First-principles data

Within harmonic transition-state theory on optB88-vdW//rev-vdW-DF2, the reaction Ti(C6H6)2* → Ti(cyclo[CCHCHCHCHCH])(C6H6)* + H* on Si-terminated C54-TiSi2(111) precovered with 8.8 Si per nm² (1.82 nm² cell) (remark: the same calculation in rev-vdW-DF2 missed its lab check on clean surfaces' barriers; the search may have missed a lower arrangement of the layer; may be too fast, as any rise to the separated fragments isn't counted) is found to have a log10 k_fwd (s⁻¹) at 200 °C of 1.1, a log10 k_fwd (s⁻¹) at 300 °C of 3.2, a log10 k_fwd (s⁻¹) at 400 °C of 4.6 and a base-10 logarithm of the reactive sticking coefficient at 300 °C of 0.0.